{"compound": "hexagonal tungsten carbide (WC)", "space_group": "P-6m2, No. 187", "system": "isolated [2-1-10] wire in vacuum, 1.09 nm in diameter,, 26 atoms/cell, cell formula W₁₃C₁₃, 300 K, I ∥ wire axis", "method": "RPBE on rescaled r2SCAN geometries", "remark": "not checked against measurements; functionals differ widely on its moments; its moments gain little, and may vanish with more k-points; another spin state competes", "ballistic conductance Gb [G₀]": 7.65, "ballistic conductance per unit cross-sectional area [×10¹⁵ S/m²]": 0.628, "area-normalized ballistic conductance relative to bulk": 2.28, "fraction of bulk conductivity at the same constant scattering time": 1.93, "majority-spin fraction of the ballistic conductance [%]": 51}
{"compound": "cubic Mo", "space_group": "Im-3m, No. 229", "system": "isolated [100] wire in vacuum, 0.44 nm in diameter,, longitudinal transport at 300 K, 3 atoms per period", "method": "PBEsol + non-self-consistent spin-orbit coupling on rescaled r2SCAN geometries", "remark": "not checked against measurements; partly reconstructed from the ideal cut; run without spin, though it may be magnetic", "ballistic electrical conductance for a chemical potential shift of -0.2 eV [G₀]": 1.02, "ballistic electrical conductance for a chemical potential shift of -0.1 eV [G₀]": 1.47, "ballistic electrical conductance for a chemical potential shift of +0.1 eV [G₀]": 1.30, "ballistic electrical conductance for a chemical potential shift of +0.2 eV [G₀]": 1.77}